RPBE on r2SCAN geometries gives Os diffusion via vacancies in Ti3SiC2 (titanium silicon carbide) (#194) (on Si's site, paired with a vacancy of Si) (remark: the same calculation in r2SCAN missed its lab check) an activation energy for diffusion with a frozen-in vacancy concentration of 0.72 eV.
RPBE on r2SCAN geometries predicts that Zr migration by the vacancy mechanism in RuTi (Pm-3m) (on Ti's site, paired with a vacancy of Ti) (remark: the same calculation in r2SCAN missed its lab check; an upper bound) has an activation energy for diffusion with a frozen-in vacancy concentration of 2.30 eV.
r2SCAN gives K diffusion via vacancies in Mo3Si (trimolybdenum silicide) (#223) (on Mo's site, paired with a vacancy of Mo) (remark: this method missed its lab check) an activation energy for diffusion with a frozen-in vacancy concentration of 1.96 eV.
optB86b-vdW on r2SCAN geometries predicts that Zn migration by the vacancy mechanism in Ta2N (P-31m) (on Ta's site, paired with a vacancy of Ta) (remark: the same calculation in r2SCAN missed its lab check) has an activation energy for diffusion with a frozen-in vacancy concentration of 3.30 eV.
RPBE on r2SCAN geometries predicts that Mg diffusion via vacancies in V2N (divanadium nitride) (#162) (on V's site, paired with a vacancy of V) (remark: the same calculation in r2SCAN missed its lab check) has an activation energy for diffusion with a frozen-in vacancy concentration of 2.38 eV.
PBEsol on r2SCAN geometries predicts that Ni migration by the vacancy mechanism in IrSi (Pnma) (on Ir's site, paired with a vacancy of Ir, axes b < a < c) (remark: the same calculation in r2SCAN missed its lab check; an upper bound) has an activation energy for diffusion with a frozen-in vacancy concentration of 3.03 eV.
r2SCAN predicts that Mo diffusion via vacancies in TiAl3 (titanium trialuminide) (#139) (starting from Mo on Al's site and a vacancy of Al, whose lowest pair has Mo moved to Ti's site) (remark: this method missed its lab check; a lower, disordered structure isn't counted; an upper bound) has an activation energy for diffusion with a frozen-in vacancy concentration of 1.06 eV.
optB86b-vdW on r2SCAN geometries predicts that Mn migration by the vacancy mechanism in NbAl3 (I4/mmm) (on Al's site, paired with a vacancy of Al) (remark: the same calculation in r2SCAN missed its lab check) has an activation energy for diffusion with a frozen-in vacancy concentration of 1.25 eV.
RPBE on r2SCAN geometries predicts that Ca diffusion via vacancies in TiB2 (titanium diboride) (#191) (on Ti's site, paired with a vacancy of Ti) (remark: the same calculation in r2SCAN missed its lab check; may not be converged with the cell's size) has an activation energy for diffusion with a frozen-in vacancy concentration of 5.81 eV.
r2SCAN predicts that Zn diffusion via vacancies in NbSi2 (niobium disilicide) (#180) (on Si's site, paired with a vacancy of Si) (remark: this method missed its lab check) has an activation energy for diffusion with a frozen-in vacancy concentration of 0.83 eV.
optB86b-vdW on r2SCAN geometries predicts that Cr diffusion via vacancies in HfB2 (hafnium diboride) (#191) (on Hf's site, paired with a vacancy of Hf) (remark: the same calculation in r2SCAN missed its lab check; may not be converged with the cell's size) has an activation energy for diffusion with a frozen-in vacancy concentration of 5.24 eV.
RPBE on r2SCAN geometries gives Cd diffusion via vacancies in TiSi2 (titanium disilicide) (#63) (on Si's site, paired with a vacancy of Si, axes a < c < b) (remark: the same calculation in r2SCAN missed its lab check) an activation energy for diffusion with a frozen-in vacancy concentration of 0.69 eV.
optB86b-vdW on r2SCAN geometries gives Cd diffusion via vacancies in Ta2C (tantalum hemicarbide) (#164) (on Ta's site, paired with a vacancy of Ta) (remark: the same calculation in r2SCAN missed its lab check) an activation energy for diffusion with a frozen-in vacancy concentration of 2.70 eV.
PBEsol on r2SCAN geometries gives the Fe–vacancy pair moving on the Ti sublattice in Ti2CN (#141) (an ordered alloy) (remark: the same calculation in r2SCAN missed its lab check) an activation energy for diffusion with a frozen-in vacancy concentration of 3.51 eV.
optB86b-vdW on r2SCAN geometries gives Ge diffusion via vacancies in TaN (tantalum nitride) (#187) (on N's site, paired with a vacancy of N) (remark: the same calculation in r2SCAN missed its lab check; may not be converged with the cell's size) an activation energy for diffusion with a frozen-in vacancy concentration of 3.80 eV.
RPBE on r2SCAN geometries predicts that Ge diffusion via vacancies in WC (tungsten carbide) (#187) (on W's site, paired with a vacancy of W) (remark: the same calculation in r2SCAN missed its lab check) has an activation energy for diffusion with a frozen-in vacancy concentration of 2.61 eV.